When AgZn$_2$Ga (11$\bar{2}$0) (#160) (4.4 Å film) is calculated with HSE06 hybrid DFT, the density of states within about 0.2 eV of the Fermi level is 0.300 states/eV per atom. When an atomically thin sheet of TaMoS$_3$Se (#8) (3 layers) is calculated with DFT-LDA, the density of states within about 0.2 eV of the Fermi level is 0.500 states/eV per atom.